ordered WS0.25Se1.75 (Cm, no. 8) (-1.5% strain applied along the [100] axis) was studied in PBE+D3(BJ), where its longest distance from Se to its first shell of neighbours equals 2.540 Å and its mean transverse strain equals 0.130 %.
Within rev-vdW-DF2, Ge8SSe7 (Cm) (-0.75% uniaxial strain along [010]) is found to have a longest distance from Se to its first shell of neighbours of 2.617 Å and a mean transverse strain of 0.326 %.
Within r²SCAN+rVV10, Ge4SSe2Te (Pm, no. 6) (-0.75% strain applied along the [100] axis) is found to have a longest distance from Se to its first shell of neighbours of 2.574 Å and a mean transverse strain of 0.197 %.
ordered Sn0.5Ge0.5Se (Pmc2_1, no. 26) (ε_biax = -0.75% in the (001) plane) was studied in rev-vdW-DF2, where its longest distance from Se to its first shell of neighbours equals 2.849 Å and its strain normal to the (001) plane equals 0.292 %.
ordered W0.75Mo0.25Se2 (Pmm2, no. 25) (ε_biax = +0.75% in the (010) plane) was studied in PBE+D3(BJ), where its longest distance from Se to its first shell of neighbours equals 2.539 Å and its strain normal to the (010) plane equals -0.287 %.
Within r²SCAN, enargite-type copper selenophosphate (ε_biax = -0.5% in the (100) plane) is found to have a longest distance from Se to its first shell of neighbours of 2.437 Å and a strain normal to the (100) plane of 0.430 %.
Within r²SCAN+D3(BJ), Ga3In3S2Se4 (Cm, no. 8) (-2% strain applied along the [100] axis) is found to have a longest distance from Se to its first shell of neighbours of 2.632 Å and a mean transverse strain of 0.259 %.
Within GGA-PBE, CdZnSSe (Pmm2) (+1.6% uniaxial strain along [001]) is found to have a longest distance from Se to its first shell of neighbours of 2.658 Å and a mean transverse strain of -0.628 %.
Within GGA-PBE, VCu2KSe4 (Ama2, no. 40) is found to have a longest distance from Se to its first shell of neighbours of 2.429 Å.
VHfSe4 (Pc, no. 7) (ε_biax = +0.75% in the (001) plane) was studied in GGA-PBEsol, where its longest distance from Se to its first shell of neighbours equals 2.861 Å and its strain normal to the (001) plane equals -0.716 %.
ZnCd3Te2Se2 (Cmm2, no. 35) (ε_biax = +0.5% in the (010) plane) was studied in GGA-PBE, where its longest distance from Se to its first shell of neighbours equals 2.733 Å and its strain normal to the (010) plane equals -0.413 %.
Within GGA-PBE, AlGaSe3 (C2/m, no. 12) (under 1 GPa pressure) is found to have a longest distance from Se to its first shell of neighbours of 2.633 Å and a change in volume of -1.701 %.
Within r²SCAN+D3(BJ), ordered MoSe0.75Te1.25 (Pm, no. 6) (under 4 GPa pressure) is found to have a longest distance from Se to its first shell of neighbours of 2.642 Å and a change in volume of -7.233 %.
Within PBE+D3(BJ), Ga7InSe4S4 (Cm, no. 8) (+2% strain applied along the [010] axis) is found to have a longest distance from Se to its first shell of neighbours of 2.614 Å and a mean transverse strain of -0.453 %.
Within GGA-PBEsol, NbSe2F (Amm2, no. 38) (under 8 GPa pressure) is found to have a longest distance from Se to its first shell of neighbours of 2.436 Å and a change in volume of -12.93 %.
copper diselenite (C2/c, no. 15) (ε_biax = -1.5% in the (010) plane) was studied in r²SCAN+D3(BJ) (remark: not the ground state), where its longest distance from Se to its first shell of neighbours equals 1.833 Å and its strain normal to the (010) plane equals 1.276 %.
Within PBE+D3(BJ), In2Ga2Se3Te (Cm) (+2% biaxial strain in the (100) plane) is found to have a longest distance from Se to its first shell of neighbours of 2.705 Å and a strain normal to the (100) plane of -1.510 %.
Within r²SCAN, AgLuSe2 (P2_12_12_1, no. 19) (-1.2% strain applied along the [100] axis) is found to have a longest distance from Se to its first shell of neighbours of 2.828 Å.
VCrSe4 (Imma, no. 74) (under 2 GPa pressure) was studied in GGA-PBE, where its longest distance from Se to its first shell of neighbours equals 2.487 Å and its change in volume equals -5.937 %.
ordered GeSe0.375Te0.625 (Cm, no. 8) (ε_biax = +1.5% in the (001) plane) was studied in r²SCAN, where its longest distance from Se to its first shell of neighbours equals 3.347 Å and its strain normal to the (001) plane equals -1.212 %.
Within GGA-PBEsol, ordered CdS0.8Se0.2 (Imm2, no. 44) (-2.4% strain applied along the [001] axis) is found to have a longest distance from Se to its first shell of neighbours of 2.625 Å and a mean transverse strain of 1.019 %.
Within r²SCAN+D3(BJ), Mo3WS6Se2 (Pm, no. 6) (-0.5% strain applied along the [010] axis) is found to have a longest distance from Se to its first shell of neighbours of 2.530 Å and a mean transverse strain of 0.095 %.
GaCsOSe (Pmm2, no. 25) (under 0.5 GPa pressure) was studied in GGA-PBEsol, where its longest distance from Se to its first shell of neighbours equals 2.420 Å and its change in volume equals -1.174 %.
Within GGA-PBEsol, HFeSe2 (Pnnm, no. 58) (ε_biax = +2.4% in the (001) plane) is found to have a longest distance from Se to its first shell of neighbours of 1.719 Å and a strain normal to the (001) plane of -1.590 %.